First-principles data

crystal  symmetry  method  shear modulus μ [GPa]  tensile modulus [GPa]
SrGe2VO6  C2  r2SCAN+U  55  144
Pt2BeSi  Pmn21  r2SCAN  70  186